the reaction H2* → 2 H* on Si-terminated tetragonal MoSi2(112) precovered with 3.2 CH per nm², 1.24 nm² cell | harmonic transition-state theory on RPBE//rev-vdW-DF2 (remark: the surface itself rearranges) | log₁₀ of the forward rate constant k$_f$ (s⁻¹) at 200 °C: 4.0 | log₁₀ of the forward rate constant k$_f$ (s⁻¹) at 300 °C: 5.1 | log₁₀ of the forward rate constant k$_f$ (s⁻¹) at 400 °C: 5.8 | log10 of the reverse rate coefficient in s⁻¹ per surface site at 300 °C, for unit coverages of the reacting species: -3.0 | base-10 logarithm of the reaction probability per incident gas molecule at 300 °C, if not blocked by the layer: -7.7